Task: estimate the GGA-PBEsol result for TiNbCu₃Al₃ (P4mm).
Answer: lowest zone-centre optic mode frequency (negative when imaginary) 111.0 cm⁻¹, ab-plane electron-phonon resistivity at room temperature 53.40 micro-ohm cm, phonon-limited resistivity along the c axis at room temperature 74.04 micro-ohm cm, electron-phonon mass enhancement parameter λ 0.591 and mean free path of electrons at room temperature 2.842 nm

Task: estimate the r²SCAN+SOC result for Mg₂PtCu (Cmmm) (at the lattice parameters of Mg₂PtPd).
Answer: calculated Eg 0.00 eV

Task: estimate the DFT-LDA result for MgYPdAg (F4̄3m).
Answer: ΔHf -0.56 eV per atom

Q: What does r²SCAN+D3(BJ) give for Sn2S3Te (Pm) (on the lattice of W2S3Te)?
A: The average nearest-neighbour interatomic distance is 2.438 Å and the mean Sn-site bond distance (CN = 6) is 2.820 Å.

Task: estimate the DFT-LDA result for ordered In₀.₅Al₀.₅Sb (P4̄m2).
Answer: calculated Eg 0.25 eV

Q: What does GGA-PBEsol give for ScNi₄Au (F4̄3m) (uniaxial strain ∥ [111]: +2.4%)?
A: The lowest zone-centre optic mode frequency (negative when imaginary) is 109.3 cm⁻¹.

Task: estimate the PET-OMat-S (machine-learned potential) result for MoPd6Al (P4/mmm) (remark: without LO-TO splitting).
Answer: highest phonon wavenumber at q = 0 (without LO–TO splitting) 220 cm⁻¹

Task: estimate the HSE06+D3(BJ) result for ordered In₀.₅Ga₀.₅S₀.₅Te₀.₅ (P3̄m1).
Answer: volume per atom 26.7 Å^3/atom

Task: estimate the MACE-MPA-0 (machine-learned potential) result for CsY2TlTe4 (P-6m2).
Answer: elastic stiffness c44 14.47 GPa, isotropic Poisson ratio (VRH) 0.272, longitudinal sound velocity vl (polycrystalline) 2.902 km s⁻¹, vt (polycrystal) 1.625 km s⁻¹ and Debye temperature derived from elastic moduli 160.2 K

Task: estimate the MACE-MPA-0 (machine-learned potential) result for PtRh (P6̄m2).
Answer: lowest zone-centre optic mode frequency (negative when imaginary) 65.10 cm⁻¹

Q: What does DD-PBE0 give for AlNbO₄ (Cmmm) (uniaxial strain ∥ [100]: +3%)?
A: The calculated lowest direct band-gap energy E_dir is 3.158 eV.

Task: estimate the PET-MAD-S 1.6 (machine-learned potential) result for Sc₂BiSe (R3̄m) (at the lattice parameters of In₂BiSe) (remark: without LO-TO splitting).
Answer: highest phonon wavenumber at q = 0 (without LO–TO splitting) 140 cm⁻¹

Q: What does PET-MAD-S 1.6+D3(BJ) (machine-learned potential) give for Al₃NP₂ (P3m1)?
A: The isotropic shear modulus μ (Hill approximation) is 56.33 GPa, the VRH-averaged elastic modulus E is 142.3 GPa, the elastic stiffness c11 is 163.4 GPa, the elastic stiffness c12 is 53.58 GPa, the elastic stiffness c13 is 59.27 GPa and the elastic stiffness c33 is 249.2 GPa.

Task: estimate the M08-SO result for Cs₂KAlCl₆ (Fm3̄m).
Answer: calculated lowest direct band-gap energy E_dir 8.333 eV

Task: estimate the GGA-PBEsol result for Ta3In (P4/mmm) (+0.8% uniaxial strain along [001]).
Answer: D(E) averaged from about 0.2 eV below to about 0.2 eV above EF 0.547 states/eV per atom, avg. Fermi velocity vF 3.735 10⁵ m/s, direction-averaged ωp 3.813 eV, in-plane Drude plasma frequency 4.214 eV, c-axis Drude plasma frequency 2.849 eV and mean ρ0 × λ over crystal directions 16.54 10⁻¹⁶ Ω m²

Task: estimate the mTASK result for ordered Zn₁.₅Cd₀.₅OSe (C2).
Answer: mh* (harmonic average over directions) 1.660 m₀